Compound	Method	Shortest distance to an B atom at the transition state of the lowest-barrier hop [Å]	Δz from the clean surface's topmost atom, at the saddle point of the hop with the lowest activation energy [Å]	q_Bader at the saddle point of the easiest hop [e]	Unsigned Hirshfeld spin moment of the adatom in the transition state for the easiest hop [Bohr magnetons]
single Cu adatom on monolayer h-BN under 3% of biaxial tension	r2SCAN+rVV10	2.20	2.16	0.04	0.78